Computed values

TlMoCl₆ (#166) / r2SCAN+U+rVV10 / effective mass of electrons in the (001) plane 4.1 m₀ / m_e*[001] 4.9 m₀
ZnCoO₃ (#15) / r2SCAN+U / m_e*[001] 5.5 m₀ / b-axis electron effective mass 6.5 m₀
Ba2GeSi3O10 (P21) / r2SCAN / electron mass 28° off the [101̄] direction 0.51 m₀ / b-axis electron effective mass 0.53 m₀ / electron effective mass along [101] 0.53 m₀
Bi₂MoO₆ (#64) / r2SCAN / electron effective mass along a 0.22 m₀ / m_e*[001] 0.31 m₀ / b-axis electron effective mass 15 m₀